Calculated properties

Q: What does r²SCAN give for BaIn2Sn2 (I4/mmm)?
A: The volume-normalised absorption cross-section of a small spherical particle in water over 400–700 nm is 12 μm²/μm³ and the volume-normalised absorption cross-section of a small spherical particle in water over 700–1350 nm is 5.3 μm²/μm³.

Task: estimate the r2SCAN+rVV10 result for CuZnSn2As4 (I-4).
Answer: ρ × λ (worst axis) 24.6 ×10⁻¹⁶ Ω m²

Q: What does r2SCAN+rVV10 give for Ba12PdAu5 (C2/m)?
A: The total spin magnetization with SOC is 0.46 μB per formula unit.

Task: estimate the r2SCAN+rVV10 result for FeB12H12 (P-1).
Answer: 3d-projected electron count per Fe site in the occupied bands 6.4, occupied Fe 3d band center relative to the valence band maximum -2.99 eV, 2p-projected electron count per B site in the occupied bands 2.4, occupied B 2p band center relative to the valence band maximum -4.50 eV, 1s-projected electron count per H site in the occupied bands 0.9 and occupied H 1s band center relative to the valence band maximum -4.50 eV

Task: estimate the r2SCAN+rVV10 result for Zn2HgRb2Cl6 (P-1).
Answer: 3p-projected electron count per Cl site in the occupied bands 5.7 and occupied Cl 3p band center relative to the valence band maximum -2.03 eV

Task: estimate the r²SCAN result for Co8N (Fm-3m).
Answer: magnetization 1.70 T and spin polarization of the density of states at the Fermi level -68 %

Q: What does r2SCAN+U give for MoFeCsF6 (Imma)?
A: The magnetization is 0.22 T.

Task: estimate the HSE06 result for TlMgVCl6 (C2/c).
Answer: calculated direct band gap 2.72 eV and bandgap calculated with spin–orbit coupling (SOC) 2.62 eV